DFT results

At the DFT-r2SCAN level, Co5NiPt6 (Immm) shows a nearest neighbours (Co–Pt) of 2.63 Å and a nearest neighbours (Ni–Pt) of 2.64 Å.